rev-vdW-DF2 run on Pt2GeSi (P21) finished: N(E) within ~0.2 eV of EF = 0.231 states/eV per atom
PBE run on TiTaGe2Si2 (C2) finished: N(E) within ~0.2 eV of EF = 0.301 states/eV per atom
PBEsol run on ordered VSe0.5S0.5 (P-6m2) (remark: not the ground state) finished: N(E) within ~0.2 eV of EF = 0.855 states/eV per atom, Fermi-surface average of vF = 1.984 10⁵ m/s, spin polarisation of the electronic states near the Fermi level = 25.57 %, maximum spin magnetic moment on a single atom = 1.671 μB
r2SCAN run on TcO2 (P42/mnm) finished: N(E) within ~0.2 eV of EF = 0.620 states/eV per atom